First-principles data

fcc-Cu(111)/melt-quenched-Ti3SiN4/fcc-Cu(111) stack with a barrier of about 10 Å, the lowest in energy of 3 small samples, listed from the bottom up, close-packed rows parallel, the two leads aligned / r²SCAN (remark: a learned potential made the glass) / mean Bader charge of the interlayer's Si atoms: 1.85 e / mean Bader charge of the interlayer's Ti atoms: 1.86 e / mean Bader charge of the interlayer's N atoms: -1.79 e